Calculated properties

Compound, System, Method, Remark, Initial-state indium 1s core-electron binding energy minus its mean value in the film without defects [eV], Initial-state In 1s core-level shift (CLS) from the same atom's binding energy in the pristine structure [eV]
low-density a-InGaZnO4 model with ρ = 4.75 g·cm⁻³, "In atom (bonded to 6 O; 3.78 Å from the defect) at an O vacancy holding one H (charge +1; as H on metal; the missing O was bonded to 3 In; nearest metals In at 2.0 Å, In at 2.2 Å, In at 2.3 Å, Ga at 3.2 Å and Zn at 3.6 Å)", r²SCAN, "not checked against measurements; a learned potential made the glass; without the cell's charged background, about 0.2 eV higher per unit of positive charge; with the core hole its sign may differ", -0.18, 0.10